Computed values

1. Zn adatom on a free-standing graphene sheet with a C monovacancy edged by 3 N dopants, one on each rim site: r²SCAN+rVV10 (remark: this method missed its lab check) E_bind at the most favourable binding site, free-atom reference, positive when bound 2.18 eV, energy of the transition state for crossing the sheet, with the free atom as zero -0.99 eV, energy change on moving one Zn atom from the bulk to its most stable site -0.49 eV, ΔETS for passing through the sheet (ref. bulk Zn) 0.70 eV, ΔE at the most stable site, relative to an adatom on the defect-free sheet -2.03 eV, ETS for penetration vs. adatom on the pristine sheet -0.84 eV
2. isolated Li atom on defective free-standing ML 1H-WS2 (one V_S, upper S sublayer): RPBE on r²SCAN+rVV10 geometries (remark: the same calculation in r2SCAN+rVV10 missed its lab check) E_bind at the most favourable binding site, free-atom reference, positive when bound 2.01 eV, ΔE at the most stable site, relative to an adatom on the defect-free sheet -1.07 eV
3. one Ta atom on free-standing pristine monolayer InSe: rev-vdW-DF2 on r²SCAN+rVV10 geometries (remark: the same calculation in r2SCAN+rVV10 missed its lab check; the atom pulls one of the sheet's from its place; a lower state that displaces an atom of the sheet isn't counted) E_bind at the most favourable binding site, free-atom reference, positive when bound 4.87 eV
4. single Re atom on freestanding monolayer h-BN with a tetravacancy (one N and its three nearest neighbours missing): r²SCAN+rVV10 (remark: this method missed its lab check; a second code binds it more weakly) E_bind at the most favourable binding site, free-atom reference, positive when bound 10.21 eV
5. single Al atom on freestanding monolayer 1H-WSe2 with one W and three adjacent Se atoms removed from the upper face: rev-vdW-DF2 on r²SCAN+rVV10 geometries (remark: the same calculation in r2SCAN+rVV10 missed its lab check) E_bind at the most favourable binding site, free-atom reference, positive when bound 3.98 eV, energy of the transition state for crossing the sheet, with the free atom as zero -2.48 eV, ΔE at the most stable site, relative to an adatom on the defect-free sheet -3.09 eV, ETS for penetration vs. adatom on the pristine sheet -1.59 eV
6. single Zn atom on freestanding pristine monolayer 1T-PtSe2: HSE06+rVV10 on r²SCAN+rVV10 geometries (remark: the same calculation in r2SCAN+rVV10 missed its lab check; may not be converged) E_bind at the most favourable binding site, free-atom reference, positive when bound 0.60 eV, energy of the transition state for crossing the sheet, with the free atom as zero 1.43 eV
7. one ruthenium atom on an unsupported 1T-PtSe2 monolayer with two selenium vacancies, one on each side, at the closest possible distance: rev-vdW-DF2 on r²SCAN+rVV10 geometries (remark: the same calculation in r2SCAN+rVV10 missed its lab check; a lower state that displaces an atom of the sheet isn't counted) E_bind at the most favourable binding site, free-atom reference, positive when bound 5.08 eV, ΔE at the most stable site, relative to an adatom on the defect-free sheet -1.57 eV
8. single Mo atom on freestanding graphene containing a C monovacancy at 4% biaxial tension: HSE06+rVV10 on r²SCAN+rVV10 geometries (remark: the same calculation in r2SCAN+rVV10 missed its lab check) E_bind at the most favourable binding site, free-atom reference, positive when bound 8.17 eV, energy of the transition state for crossing the sheet, with the free atom as zero -5.60 eV, ΔE at the most stable site, relative to an adatom on the defect-free sheet -7.74 eV, ETS for penetration vs. adatom on the pristine sheet -5.17 eV
9. Al (Fm-3m), Mn-F pair (Mn on Al's site and F off-centre on a vacant Al site), 108-site supercell, 3.41 Å apart, on lattice sites 3.99 Å apart, sharing 2 host neighbours, F beside 3 Al: r²SCAN (remark: this method missed its lab check on indium's pairs in Cu and Ag; may include binding to the vacancy beside F; may not be converged with the k-mesh) binding energy of the complex (positive if association is favoured) 0.062 eV
10. one Li atom on free-standing monolayer 1H-MoS2 with O substituting both S atoms of one column: HSE06+rVV10 on r²SCAN+rVV10 geometries (remark: the same calculation in r2SCAN+rVV10 missed its lab check) E_bind at the most favourable binding site, free-atom reference, positive when bound 2.41 eV, energy of the transition state for crossing the sheet, with the free atom as zero 2.71 eV, ΔE at the most stable site, relative to an adatom on the defect-free sheet -0.48 eV, ETS for penetration vs. adatom on the pristine sheet 4.64 eV
11. single chromium adatom on suspended monolayer WS2 (1H polytype) without defects: HSE06+rVV10 on r²SCAN+rVV10 geometries (remark: the same calculation in r2SCAN+rVV10 missed its lab check) E_bind at the most favourable binding site, free-atom reference, positive when bound 0.83 eV, energy of the transition state for crossing the sheet, with the free atom as zero 3.43 eV
12. one Cu atom on free-standing monolayer 1H-MoS2 with two S vacancies, one in each face and as close as they can be, at 2% biaxial tension: HSE06+rVV10 on r²SCAN+rVV10 geometries (remark: the same calculation in r2SCAN+rVV10 missed its lab check) E_bind at the most favourable binding site, free-atom reference, positive when bound 3.20 eV, energy of the transition state for crossing the sheet, with the free atom as zero -1.12 eV, ΔE at the most stable site, relative to an adatom on the defect-free sheet -1.57 eV, ETS for penetration vs. adatom on the pristine sheet 0.51 eV
13. one Co atom on free-standing monolayer h-BN with a divacancy: rev-vdW-DF2 on r²SCAN+rVV10 geometries (remark: the same calculation in r2SCAN+rVV10 missed its lab check) E_bind at the most favourable binding site, free-atom reference, positive when bound 7.33 eV, energy of the transition state for crossing the sheet, with the free atom as zero -7.10 eV, ΔE at the most stable site, relative to an adatom on the defect-free sheet -6.78 eV, ETS for penetration vs. adatom on the pristine sheet -6.54 eV
14. Cu (copper) (Fm-3m, cubic), Ti_Cu-H_i pair, 108-site supercell: PBEsol on rescaled r²SCAN geometries (remark: not checked against measurements) Eb of the most stable configuration found (Eb > 0 for attraction) 0.092 eV
15. single Bi atom on freestanding monolayer h-BN with a tetravacancy (one N and its three nearest neighbours missing): rev-vdW-DF2 on r²SCAN+rVV10 geometries (remark: the same calculation in r2SCAN+rVV10 missed its lab check) E_bind at the most favourable binding site, free-atom reference, positive when bound 5.54 eV, energy of the transition state for crossing the sheet, with the free atom as zero -5.30 eV, ΔE at the most stable site, relative to an adatom on the defect-free sheet -5.36 eV, ETS for penetration vs. adatom on the pristine sheet -5.12 eV
16. Zn adatom on a free-standing 1H-WS2 monolayer with two neighbouring V_S2 column vacancies, top and bottom S missing in each: rev-vdW-DF2 on r²SCAN+rVV10 geometries (remark: the same calculation in r2SCAN+rVV10 missed its lab check) E_bind at the most favourable binding site, free-atom reference, positive when bound 0.53 eV, energy of the transition state for crossing the sheet, with the free atom as zero 1.56 eV, ΔE at the most stable site, relative to an adatom on the defect-free sheet -0.39 eV, ETS for penetration vs. adatom on the pristine sheet 1.70 eV
17. single Hf atom on suspended single-layer 1T-SnS2 with one V_S in the top face: HSE06+rVV10 on r²SCAN+rVV10 geometries (remark: the same calculation in r2SCAN+rVV10 missed its lab check; a lower state that displaces an atom of the sheet isn't counted) E_bind at the most favourable binding site, free-atom reference, positive when bound 9.44 eV, ΔE at the most stable site, relative to an adatom on the defect-free sheet -3.08 eV
18. single Na atom on freestanding monolayer h-BN with a tetravacancy (one N and its three nearest neighbours missing): HSE06+rVV10 on r²SCAN+rVV10 geometries (remark: the same calculation in r2SCAN+rVV10 missed its lab check) E_bind at the most favourable binding site, free-atom reference, positive when bound 4.06 eV, energy of the transition state for crossing the sheet, with the free atom as zero -3.92 eV, ΔE at the most stable site, relative to an adatom on the defect-free sheet -3.93 eV, ETS for penetration vs. adatom on the pristine sheet -3.78 eV
19. single Rh atom on freestanding 1H-phase MoTe2 monolayer with two Te vacancies on opposite faces at nearest sites: rev-vdW-DF2 on r²SCAN+rVV10 geometries (remark: the same calculation in r2SCAN+rVV10 missed its lab check) E_bind at the most favourable binding site, free-atom reference, positive when bound 5.29 eV, energy of the transition state for crossing the sheet, with the free atom as zero -4.75 eV, ΔE at the most stable site, relative to an adatom on the defect-free sheet -1.91 eV, ETS for penetration vs. adatom on the pristine sheet -1.38 eV
20. Mo (molybdenum) (Im-3m, cubic), complex of two titanium atoms replacing two molybdenum atoms, 108-site supercell, 2.79 Å apart, on lattice sites 2.73 Å apart, sharing no host neighbours: RPBE on rescaled r²SCAN geometries (remark: the same calculation in r2SCAN missed its lab check on indium's pairs in Cu and Ag) binding energy of the complex (positive if association is favoured) -0.205 eV
21. single niobium adatom on suspended monolayer NbS2 (1H polytype) without defects: rev-vdW-DF2 (remark: the same calculation in r2SCAN+rVV10 missed its lab check) E_bind at the most favourable binding site, free-atom reference, positive when bound 7.43 eV, energy of the transition state for crossing the sheet, with the free atom as zero -4.80 eV, energy change on moving one Nb atom from the bulk to its most stable site -0.08 eV, ΔETS for passing through the sheet (ref. bulk Nb) 2.54 eV
22. one Li atom on free-standing monolayer 1T-ZrS2 with two S vacancies, one in each face and as close as they can be: RPBE on r²SCAN+rVV10 geometries (remark: the same calculation in r2SCAN+rVV10 missed its lab check; the empty opening is metastable; a site away from the opening is lower) E_bind at the most favourable binding site, free-atom reference, positive when bound 2.64 eV, ΔE at the most stable site, relative to an adatom on the defect-free sheet 0.18 eV
23. single Ru atom on suspended pristine graphene, 4% biaxial tension applied: r²SCAN+rVV10 (remark: this method missed its lab check) E_bind at the most favourable binding site, free-atom reference, positive when bound 1.96 eV, energy of the transition state for crossing the sheet, with the free atom as zero 4.41 eV, energy change on moving one Ru atom from the bulk to its most stable site 4.72 eV, ΔETS for passing through the sheet (ref. bulk Ru) 11.08 eV
24. single Fe atom on freestanding monolayer 1H-WS2 with one W and three adjacent S atoms removed from the upper face: rev-vdW-DF2 on r²SCAN+rVV10 geometries (remark: the same calculation in r2SCAN+rVV10 missed its lab check) E_bind at the most favourable binding site, free-atom reference, positive when bound 5.65 eV, ΔE at the most stable site, relative to an adatom on the defect-free sheet -3.70 eV
25. Ir (iridium) (Fm-3m, cubic), complex of two aluminum atoms replacing two iridium atoms, 108-site supercell, 4.72 Å apart, on lattice sites 4.72 Å apart, sharing 2 host neighbours: r²SCAN (remark: this method missed its lab check on indium's pairs in Cu and Ag) binding energy of the complex (positive if association is favoured) -0.063 eV
26. one Se atom on free-standing monolayer h-BN with a divacancy: HSE06-D3(BJ) on r²SCAN+rVV10 geometries (remark: barely checked against measurements) atomic binding energy at the strongest binding site (free-atom reference, exothermic positive) 6.18 eV, energy relative to an adatom on the pristine sheet (at its deepest site) -5.70 eV
27. one Cr adatom on free-standing monolayer 1H-MoS2 with a 21.8° pentagon/heptagon tilt grain boundary (Mo-Mo bonded): HSE06+rVV10 on r²SCAN+rVV10 geometries (remark: the same calculation in r2SCAN+rVV10 missed its lab check) E_bind at the most favourable binding site, free-atom reference, positive when bound 3.40 eV, energy of the transition state for crossing the sheet, with the free atom as zero -2.35 eV, ΔE at the most stable site, relative to an adatom on the defect-free sheet -2.19 eV, ETS for penetration vs. adatom on the pristine sheet -1.13 eV
28. single W atom on a pristine 2D InSe sheet, one monolayer thick and freestanding: rev-vdW-DF2 on r²SCAN+rVV10 geometries (remark: the same calculation in r2SCAN+rVV10 missed its lab check) E_bind at the most favourable binding site, free-atom reference, positive when bound 4.03 eV, energy of the transition state for crossing the sheet, with the free atom as zero -1.42 eV
29. single Cs atom on freestanding pristine monolayer 1T-HfSe2: RPBE on r²SCAN+rVV10 geometries (remark: the same calculation in r2SCAN+rVV10 missed its lab check) E_bind at the most favourable binding site, free-atom reference, positive when bound 2.32 eV
30. one Mn atom on free-standing graphene with a divacancy whose 4 rim atoms are replaced by N and O in turn: HSE06+rVV10 on r²SCAN+rVV10 geometries (remark: the same calculation in r2SCAN+rVV10 missed its lab check) E_bind at the most favourable binding site, free-atom reference, positive when bound 2.84 eV, energy of the transition state for crossing the sheet, with the free atom as zero -2.62 eV, ΔE at the most stable site, relative to an adatom on the defect-free sheet -2.81 eV, ETS for penetration vs. adatom on the pristine sheet -2.59 eV
31. isolated Ga atom on defective free-standing ML 1H-WSe2 (one V_Se, upper Se sublayer): rev-vdW-DF2 on r²SCAN+rVV10 geometries (remark: the same calculation in r2SCAN+rVV10 missed its lab check) E_bind at the most favourable binding site, free-atom reference, positive when bound 1.87 eV, energy of the transition state for crossing the sheet, with the free atom as zero 2.05 eV, ΔE at the most stable site, relative to an adatom on the defect-free sheet -1.11 eV, ETS for penetration vs. adatom on the pristine sheet 2.81 eV
32. Ga adatom on pristine freestanding monolayer h-BN: rev-vdW-DF2 on r²SCAN+rVV10 geometries (remark: the same calculation in r2SCAN+rVV10 missed its lab check) E_bind at the most favourable binding site, free-atom reference, positive when bound 0.31 eV, energy of the transition state for crossing the sheet, with the free atom as zero 6.83 eV